DFT results

Formula & Symmetry & Case & Method & ΔE$_f$ [eV/atom] & observed \\
\hline
AgGe$_3$Te$_4$ & Pm, no. 6 & - & r²SCAN & -0.03 & - \\
rock-salt hafnium carbide & Fm-3m, no. 225 & NSP calculation & r²SCAN & -1.09 & HfC (NaCl type, Fm-3m): formation enthalpy -219 kJ/mol \\
Gd2S3-type scandium oxide & - & - & r²SCAN & -3.71 & Sc2O3 (Ia-3): formation enthalpy -1906.7 kJ/mol (298 K) \\
Ac5Pt2O12 & C2/m & - & r²SCAN & -2.68 & - \\